Mg4PdBi [C2/c], neutral missing bismuth atom (v(Bi)), calculated in a cell of 24 atoms | SG4 | D(E) averaged from about 0.4 eV below to about 0.4 eV above E_F 0.371 states/eV per atom
ZrS2 (zirconium disulphide), chlorine at the sulfur position (Cl(S)) in a sheet, on 1 of 24 sublattice sites | DFT-r2SCAN | unit-cell edge length a 3.684 Å | height difference Δz between the highest and lowest atoms 2.969 Å | mean dopant-site bond length (CN = 3) 2.732 Å | relative variation of the area per atom -0.442 %
Zr4GaPN2 (11-20) surface [P-6m2], 8.3 Å thick film | DFT (LDA) | D(E) averaged from about 0.2 eV below to about 0.2 eV above E_F 0.478 states/eV per atom
Ca2AgZn5 [P21/m], neutral Ag interstitial, 32-atom cell, from the pure elements | TM (remark: doubtful: it includes the strain energy of another functional's geometry) | formation energy 0.21 eV
TaVO5 [P4/n], (100) surface, 6.8 Å film | DFT-PBEsol | mean nearest-neighbour (NN) spacing 1.747 Å | separation of the film's two opposite outermost atomic planes 6.484 Å | min. internuclear distance 1.575 Å
HfNiSi2 (100) surface [P4/nmm], 3.7 Å thick film | r²SCAN+rVV10 | surface energy γ 2.12 J/m2
orthorhombic TlO4Cl [Pnma] | DFT (LDA) (remark: doubtful: it includes the strain energy of another functional's geometry) | formation energy from the elements -0.53 eV per atom; vs experimental value: formation enthalpy -138 kJ/mol (orthorhombic, 298 K)
Fe5Al8 [I-43m], nickel at the iron position (Ni(Fe)) (12-fold site), on 1 of 10 sublattice sites | r²SCAN+rVV10 | substitutional energy -0.36 eV
Mg8Rh2Au [C2/m] | DFT-r2SCAN | unit-cell edge length a 14.48 Å | b-axis lattice constant 4.435 Å | lattice constant c 6.695 Å | density ρ 4.996 g/cm3 | mean nearest-neighbour (NN) spacing 2.693 Å | lattice parameter β (conventional cell) 112.6 degrees
TiAuZnAl [P2/m] | DFT-PBEsol | Debye temperature (elastic) 358.1 K
SrCaHgP2 [Cmc21], neutral calcium antisite on the strontium site (Ca(Sr)), supercell size: 30 atoms, reference: pure elements | DFT-PBEsol | formation energy 0.21 eV
Sr2Rh3Sb4 (001) surface [Fmmm], 19.9 Å thick film | DFT-PBEsol | surface energy γ 0.27 J/m2
Nb4Co3 [P6/mmm] | PET-OMat-S (machine-learned potential) | formation energy from the elements -0.12 eV per atom
Y3GeTe2 (100) surface [Immm], 6.3 Å thick film | DFT-HSE06 (remark: doubtful: it includes the strain energy of another functional's geometry) | surface energy γ 1.13 J/m2
WCo2Ni [P4/mmm], palladium at the nickel position (Pd(Ni)), on 1 of 8 sublattice sites | DFT-r2SCAN | unit-cell edge length a 3.643 Å | lattice constant c 3.472 Å | mean dopant-site bond length (CN = 12) 2.581 Å | change in average atomic volume 1.279 %
Ca3Y (100) surface [P4/nmm], 9.4 Å thick film | HISS | calculated VBM–CBM gap 0.00 eV